Formula, Symmetry, Functional, Contrast of the mask's dense lines [%], Mask's difference in best focus between two pitches [nm]
Pb3Sn, #115, "Meep, on r2SCAN", 94.1, 18.0
PdAg, #221, "Meep, on r2SCAN", 96.0, 12.8
Hf4Al3, #191, "Meep, on r2SCAN", 93.8, 7.2
Fe3Ni13, P-6m2, "Meep, on r2SCAN", 95.2, 8.2
La2Ag5Al5, #47, "Meep, on r2SCAN", 93.3, 14.4
BaAu3Bi3, #176, "Meep, on r2SCAN", 94.3, 10.8
spinel LiTi2O4, Fd-3m, "Meep, on r2SCAN", 99.9, 15.0
Tm5Pt2, #15, "Meep, on r2SCAN+rVV10", 94.6, 9.7